| Formula | Case | Method | Substitution energy [eV] |
|---|---|---|---|
| rocksalt hafnium carbide | point defect Br_C, on 1 of 16 sublattice sites | r2SCAN | 2.73 |